First-principles data

Calculations on H on C's site in 3C-SiC [F-43m] (neutral, 1 unpaired electron, H relaxed off the site) with HSE06 (partly with r²SCAN force constants) + T-matrix (remark: not checked against measurements; leaves out scattering by the defect's spin or reorientation; from a small supercell, whose images affect the defect strongly) yield a lowest resonant phonon-scattering frequency (sharp or broad, from the scattering phase shifts) of 4.3 THz.